Calculated properties

crystal; symmetry; case; lab value; theory; remark; result
CsLuO2; P6_3mc, no. 186; -; -; r2SCAN; -; calculated band gap E_g 2.9 eV
lithium indium sulfide; P-4m2, no. 115; -; -; DD-r2SCANH with spin-orbit coupling; -; DD-r2SCANH minimum direct gap minus fundamental gap 0.00 eV
KAu(SH)2; C2, no. 5; -; -; an optimally tuned hybrid (PBE-based); -; "tuned short-range exact-exchange admixture 39.9 %; spread Ω of the Wannier function used in the optimal tuning 2.12 Å²"
Ni6GaTe2; I4mm; -; -; r2SCAN; -; E_f -0.2 eV/atom
K2Na3Au5H15; C2/m, no. 12; -; -; r2SCAN; -; mean atomic volume 13 Å³/atom
LaAcI2Br4; Pm, no. 6; -; -; HSE06; -; calculated band gap E_g 4.2 eV
RbNbS3; Cmc2_1, no. 36; gap: HSE06, wavelength: 780, thickness: 500; -; r2SCAN+rVV10 with independent particles and HSE06's gap, at long wavelengths; -; "long-wavelength refractive index (IPA) 2.71; static birefringence Δn (IPA) 0.703"
FrBiF6; R-3, no. 148; -; -; r2SCAN; -; magnetic moment 0.0 μ_B/atom
NbS2I2; P-1, no. 2; -; -; r2SCAN+rVV10; -; "conduction-band density of states effective mass 2.07 m_e; electron effective mass in the lightest direction 0.72 m_e; heaviest principal electron mass 10.64 m_e; energy of the next band above the CBM at the same k-point, relative to the CBM 0.61 eV; valence-band DOS effective mass 3.43 m_e; hole effective mass in the lightest direction 1.33 m_e"
RbBe2(BO3)F2; R32; -; -; r2SCAN; without LO-TO splitting; ω_max(Γ) 1305 1/cm
Na3BiMg2O6; C2/m, no. 12; -; -; r2SCAN; -; magnetic moment 0.0 μ_B/atom
aluminium oxyhydroxide; Pmn2_1, no. 31; -; -; r2SCAN; -; static dielectric constant ε_0 9
PbIF; P4/nmm; -; -; r2SCAN; -; optical dielectric constant calculated with r2SCAN 5.47
NaIn(OH)4; P1; -; -; r2SCAN; without LO-TO splitting; ω_max(Γ) 3732 1/cm
SrVO2N; P4mm, no. 99; -; -; r2SCAN; -; optical dielectric constant calculated with r2SCAN 5.85
KTl2Bi; Fm-3m, no. 225; -; -; r2SCAN+rVV10; -; mean atomic volume 32 Å³/atom
Te6O11Cl2; P21; -; -; r2SCAN+D4; -; magnetic moment 0.0 μ_B/atom
Mn2ThSe4; I422, no. 97; -; -; r2SCAN; -; "hole effective mass in the heaviest direction 1.36 m_e; separation ΔE between the top valence band and the next lower band at the hole band edge 0.38 eV; minimum energy separation to the next conduction band for states near the CBM 0.58 eV; closest approach in energy of the top valence band to the next lower band around the VBM 0.32 eV"
Zn2NBr; Pna2_1, no. 33; -; -; r2SCAN+rVV10; -; "lowest Γ-point optical vibrational wavenumber 27 1/cm; wavenumber of the highest vibrational mode at the Brillouin zone center with TO–LO splitting 749 1/cm; mean infrared-active phonon frequency 76 1/cm"
GaAlW2O8; Cm, no. 8; -; -; r2SCAN; -; mean atomic volume 10 Å³/atom
TaWAs4; Cm, no. 8; -; -; rev-vdW-DF2; -; E_f -0.3 eV/atom
Pb3Se2Br2; R-3m, no. 166; -; Pb3Se2Br2 (cubic): density = 7.707 g/cm³ (X-ray density); optB86b-vdW; -; "crystallographic density D_x 7.03 g cm⁻³; decomposition energy (negative if stable) 20 meV/atom"
RaZr4S8; R3m; -; -; r2SCAN; -; mean atomic volume 28 Å³/atom
Pd2AsI2; R3m, no. 160; -; -; PBE; -; magnetic moment 0.0 μ_B/atom